{"compound": "sodium cesium telluride NaCsTe", "space_group": "F-43m", "method": "SevenNet-0 (machine-learned potential)", "lowest optical phonon frequency at Γ (imaginary shown as negative) [cm^-1]": 68.86}
{"compound": "CaS3", "space_group": "Aea2", "method": "GAM", "lowest optical phonon frequency at Γ (imaginary shown as negative) [cm^-1]": -31.51, "average electronic part of the relative permittivity": 4.988, "isotropically averaged refractive index n(λ → ∞)": 2.233}
{"compound": "MgTiF6", "space_group": "R-3", "method": "PET-MAD-S 1.6 (machine-learned potential)", "lowest optical phonon frequency at Γ (imaginary shown as negative) [cm^-1]": -28.62}
{"compound": "titanite-type CaGe2O5", "space_group": "C2/c", "system": "-2% uniaxial strain along [010]", "method": "DFT-PBEsol", "lowest optical phonon frequency at Γ (imaginary shown as negative) [cm^-1]": 80.16, "average electronic part of the relative permittivity": 3.864, "isotropically averaged refractive index n(λ → ∞)": 1.966}
{"compound": "δ-gallium selenide", "space_group": "P6_3mc", "system": "ε_[1-100] = +1%, uniaxial", "method": "rVV10", "lowest optical phonon frequency at Γ (imaginary shown as negative) [cm^-1]": 12.03}
{"compound": "ordered CsTa0.5Nb0.5O3", "space_group": "Imm2", "method": "MACE-MPA-0 (machine-learned potential)", "lowest optical phonon frequency at Γ (imaginary shown as negative) [cm^-1]": 44.52}
{"compound": "strontium aluminum carbide SrAl2C2", "space_group": "P-3m1", "system": "-1% (0001) biaxial strain", "method": "DFT-PBEsol", "lowest optical phonon frequency at Γ (imaginary shown as negative) [cm^-1]": 143.1, "average κL at 300 K [W m⁻¹ K⁻¹]": 21.21, "phonon thermal conductivity κph in the plane normal to c at 300 K [W m⁻¹ K⁻¹]": 24.99, "κph ∥ c at 300 K [W m⁻¹ K⁻¹]": 13.65, "direction-averaged lattice contribution to the thermal conductivity at 300 K with every element isotopically pure [W m⁻¹ K⁻¹]": 21.37}
{"compound": "MgAgInSe3", "space_group": "Cm", "method": "MACE-MPA-0 (machine-learned potential)", "lowest optical phonon frequency at Γ (imaginary shown as negative) [cm^-1]": 33.37}
{"compound": "Ga2CuAsS2", "space_group": "I-4m2", "method": "DFT-PBEsol", "lowest optical phonon frequency at Γ (imaginary shown as negative) [cm^-1]": 69.15, "average κL at 300 K [W m⁻¹ K⁻¹]": 12.73, "phonon thermal conductivity κph in the plane normal to c at 300 K [W m⁻¹ K⁻¹]": 14.32, "direction-averaged lattice contribution to the thermal conductivity at 300 K with every element isotopically pure [W m⁻¹ K⁻¹]": 12.86}
{"compound": "Al5AsSb4", "space_group": "R3m", "method": "DFT-PBEsol", "lowest optical phonon frequency at Γ (imaginary shown as negative) [cm^-1]": 37.24, "average κL at 300 K [W m⁻¹ K⁻¹]": 26.04, "phonon thermal conductivity κph in the plane normal to c at 300 K [W m⁻¹ K⁻¹]": 28.21, "direction-averaged lattice contribution to the thermal conductivity at 300 K with every element isotopically pure [W m⁻¹ K⁻¹]": 26.45}
{"compound": "Sc-Pt-In compound ScPt2In", "space_group": "P4/mmm", "method": "DFT (r2SCAN)", "lowest optical phonon frequency at Γ (imaginary shown as negative) [cm^-1]": 86.17}
{"compound": "As4Te3", "space_group": "R-3m", "method": "DFT-PBEsol", "lowest optical phonon frequency at Γ (imaginary shown as negative) [cm^-1]": 48.59}
{"compound": "NbS2IBr", "space_group": "P-1", "method": "r²SCAN+D3(BJ)", "lowest optical phonon frequency at Γ (imaginary shown as negative) [cm^-1]": 63.17}
{"compound": "TlCdRhCl6", "space_group": "P312", "system": "+1% biaxial strain in the (10-10) plane, other dimensions held", "method": "hybrid DFT (HSE06)", "lowest optical phonon frequency at Γ (imaginary shown as negative) [cm^-1]": 27.35}
{"compound": "Cd-Co compound Cd4Co", "space_group": "I4/m", "system": "+2.25% (001) biaxial strain", "method": "PET-OMat-S (machine-learned potential)", "lowest optical phonon frequency at Γ (imaginary shown as negative) [cm^-1]": 22.61}
{"compound": "mercury zinc selenide Hg2ZnSe3", "space_group": "P3m1", "method": "Stillinger-Weber (force field)", "lowest optical phonon frequency at Γ (imaginary shown as negative) [cm^-1]": 38.16}